First-principles data

crystal & space group & case & functional & result \\
\hline
zirconium titanium nitride (ZrTi3N4) & Cmmm & (001) biaxial strain, ε_∥ = +1.6%, ε_⊥ = 0 & PBE & D(E) averaged from about 0.2 eV below to about 0.2 eV above E_F 0.450 states/eV per atom; strain energy 9.877 meV/atom; mean in-plane stress (negative in compression) 9.466 GPa \\
Al3PAs2 & P3m1 & -0.5% biaxial strain in the (0001) plane & GFN1-xTB (tight binding) & strain energy 0.479 meV/atom; mean in-plane stress (negative in compression) -0.723 GPa \\